Computed values

crystal & symmetry & case & method & computed band gap [eV] \\
\hline
aluminum tetraoxycarbide & Cmc2$_{1}$ & +2.25% uniaxial strain parallel to [001] & hybrid DFT (HSE06) & 5.04 \\